Simulation summary

IrNi5CuAu (Immm)
functional: SevenNet-l3i5 (machine-learned potential)
ΔH_mix relative to IrNi5Cu2 (Immm) and IrNi5Au2 (Immm): 4.234 meV/atom